First-principles data

Compound; Symmetry; measured; Functional; Remark; Heat of formation [eV per atom]
15R-SiC; R3m; formation enthalpy -65.6 kJ/mol (15R, 298 K); r²SCAN; doubtful: it includes the strain energy of another functional's geometry; -0.36
GeSi5C5Sn; P3m1; -; MACE-MPA-0 (machine-learned potential); -; 0.15
Hf2S3Te; Ima2; -; PBEsol; doubtful: it includes the strain energy of another functional's geometry; -1.37
trigonal Mn5Pd; P-3m1; -; PBEsol; -; 0.04
trigonal CdBi4Te7; P-3m1; -; rev-vdW-DF2; -; -0.24
tetragonal Ta2ZrC3; I4/mmm; -; PBEsol; -; -0.76
monoclinic SiCO4; Cc; -; LAK; doubtful: it includes the strain energy of another functional's geometry; -1.96
tetragonal TaMo2; I4/mmm; -; PBEsol; -; -0.17
trigonal ordered Ge0.875Sn0.125; P3m1; -; PET-OMAD-S (machine-learned potential); -; 0.03
trigonal Ge2InSbTe5; P-3m1; -; r²SCAN; doubtful: it includes the strain energy of another functional's geometry; -0.14
AuGaSSe; Pmm2; -; PET-OMat-S (machine-learned potential); doubtful: it includes the strain energy of another functional's geometry; -0.05
tetragonal Pb3SnNb2O9; P4/mmm; -; PBEsol; -; -1.88
hexagonal Ti3Co3Ge2Si; P-62m; -; LAK; doubtful: it includes the strain energy of another functional's geometry; -0.47
monoclinic NbWSi4; C2/m; -; LDA; -; -0.50
tetragonal Zn2PCl; P-4m2; -; LDA; -; -0.12
monoclinic Zr2CN; C2/c; -; SevenNet-0 (machine-learned potential); -; -1.34